Si(OEt)4 adsorbed on Si(111), with one CH3 on each top Si atom (molecular adsorbate, areal density 0.87 nm⁻²) was studied in r2SCAN+rVV10, where its net Bader charge on the adsorbate equals -0.02 e and its vacuum level shift on adsorption equals -0.14 eV.